Calculated properties

Sr2MnZn2As2O2 (I4/mmm) by r2SCAN meta-GGA -> As 4p orbital occupancy per atom 4.7, barycentre of the filled part of the As 4p band referenced to the Fermi energy -4.18 eV, O 2p orbital occupancy per atom 5.3, barycentre of the filled part of the O 2p band referenced to the Fermi energy -5.12 eV
Sr6I7Br5 (Amm2) by r2SCAN+rVV10 -> minimum Sr–Br interatomic distance 2.97 angstrom, minimum Sr–I interatomic distance 3.18 angstrom
tetragonal Ca<sub>2</sub>Ga<sub>2</sub>Sr (P4/mbm) by r2SCAN meta-GGA -> real relative permittivity (n² − k²) at 633 nm -12, optical dielectric constant (imaginary part, 633 nm) 23
monoclinic Na<sub>3</sub>O<sub>6</sub>Rh<sub>2</sub>Sc (C2/m) by r2SCAN meta-GGA -> hole effective mass at 2° from the normal to the bc plane 6.6 mₑ, hole eff. mass (2° from c) 8.2 mₑ, hole effective mass along the b axis 11 mₑ
orthorhombic Cl<sub>8</sub>CoLi<sub>5</sub> (Cmmm) by r2SCAN+U -> electron effective mass 5.20 mₑ
monoclinic CaF<sub>8</sub>In<sub>2</sub> (C2/m) by r2SCAN meta-GGA -> unsigned quadrupole coupling constant (QCC) of In 88.7 MHz, highest pure quadrupole resonance frequency of indium 14.8 MHz
rhombohedral Cr<sub>2</sub>MnO<sub>6</sub>Zn (R3) by r2SCAN+U -> distance to the convex hull 48 meV/atom, ρ<sub>calc</sub> 5.45 g cm⁻³
triclinic Br<sub>10</sub>CuY<sub>6</sub> (P-1) by r2SCAN+rVV10 -> ΔH<sub>f</sub> -1.74 eV/atom
trigonal Ag<sub>2</sub>Cs<sub>3</sub>H<sub>6</sub>K (P-3m1) by r2SCAN+rVV10 -> distance to the convex hull 21 meV/atom, cohesive energy 2.15 eV/atom, ρ<sub>calc</sub> 3.75 g cm⁻³
monoclinic Mg<sub>5</sub>O<sub>6</sub>V (C2/m) by r2SCAN+U -> computed minimum direct energy gap 2.65 eV
tetragonal AgLa<sub>2</sub> (I4/mmm) by r2SCAN meta-GGA -> ρλ figure of merit along the worst transport axis 22.8 ×10⁻¹⁶ Ω m², transport spin polarization -18 %
orthorhombic CaPd<sub>3</sub>Sn (Cmcm), Mössbauer hyperfine parameters of 119Sn by r2SCAN meta-GGA -> Sn Mössbauer isomer shift with respect to CaSnO<sub>3</sub> or SnO<sub>2</sub> 1.79 mm/s, tin quadrupole splitting Δ 1.29 mm/s, tin electric field gradient (V<sub>zz</sub>) -15.0 ×10²¹ V/m², Sn quadrupolar asymmetry parameter η<sub>Q</sub> 0.47
orthorhombic Ce<sub>2</sub>Te<sub>5</sub> (Cmcm) by r2SCAN+rVV10 -> ⟨V<sub>Bader</sub>⟩(Ce) 21.5 Å³, ⟨V<sub>Bader</sub>⟩(Te) 35.2 Å³
orthorhombic BaPd (Pnma) by r2SCAN meta-GGA -> real relative permittivity (n² − k²) at 633 nm 3.2, optical dielectric constant (imaginary part, 633 nm) 11
monoclinic GeMoTe<sub>6</sub> (C2/m) by r2SCAN+rVV10 -> unsigned quadrupole coupling constant (QCC) of Mo 1.17 MHz, highest pure quadrupole resonance frequency of molybdenum 0.352 MHz
monoclinic Ca<sub>2</sub>NiO<sub>6</sub>W (P2<sub>1</sub>/c) by r2SCAN+U -> mean Bader effective charge Q<sub>B</sub> of Ca 1.61 e, mean Bader effective charge Q<sub>B</sub> of Ni 1.37 e, mean Bader effective charge Q<sub>B</sub> of W 3.17 e, mean Bader effective charge Q<sub>B</sub> of O -1.29 e
monoclinic Au<sub>2</sub>Pd<sub>2</sub>Zn (C2/m) by r2SCAN meta-GGA -> volume per atom 15.7 Å^3/atom
beta-Cl<sub>4</sub>Re by r2SCAN+rVV10 -> C<sub>44</sub> 9.5 GPa, C<sub>55</sub> 14.8 GPa, C<sub>66</sub> 9.8 GPa, C<sub>15</sub> -0.8 GPa, C<sub>25</sub> -0.1 GPa, C<sub>35</sub> -1.5 GPa
cubic Laves phase Co<sub>2</sub>Lu by r2SCAN meta-GGA -> L* (CIELAB colour) 81, a* (CIELAB colour) -5, yellowness (b*) 1, CIELAB chroma 5
D03-ordered CrFe<sub>3</sub> by r2SCAN meta-GGA -> volume per atom 11.9 Å^3/atom
MgPd9Sn2 (P4/mmm), 119Sn Mössbauer spectrum by r2SCAN meta-GGA -> Sn Mössbauer isomer shift with respect to CaSnO<sub>3</sub> or SnO<sub>2</sub> 1.68 mm/s, tin quadrupole splitting Δ 0.06 mm/s, tin electric field gradient (V<sub>zz</sub>) -0.71 ×10²¹ V/m², Sn quadrupolar asymmetry parameter η<sub>Q</sub> 0.00
orthorhombic Au<sub>5</sub>CuLa<sub>6</sub> (Immm) by r2SCAN meta-GGA -> interband contribution to ε<sub>2</sub> at 0.5 eV 33, interband contribution to ε<sub>2</sub> at 0.75 eV 26, interband contribution to ε<sub>2</sub> at 1 eV 22, interband contribution to ε<sub>2</sub> at 1.25 eV 18, interband contribution to ε<sub>2</sub> at 1.5 eV 14, interband contribution to ε<sub>2</sub> at 2 eV 19
triclinic MgO<sub>5</sub>SiTi (P1) by r2SCAN meta-GGA -> C<sub>44</sub> 84.5 GPa, C<sub>55</sub> 89.7 GPa, C<sub>66</sub> 71.7 GPa, C<sub>14</sub> 25.4 GPa, C<sub>15</sub> 38.6 GPa, C<sub>16</sub> -39.8 GPa
CePt3Al5 (Pnma) by r2SCAN meta-GGA -> cerium 5d density of states at the Fermi energy per eV per cerium atom 0.57, cerium 4f density of states at the Fermi energy per eV per cerium atom 1.10, platinum 5d density of states at the Fermi energy per eV per platinum atom 0.16, aluminum 3p density of states at the Fermi energy per eV per aluminum atom 0.28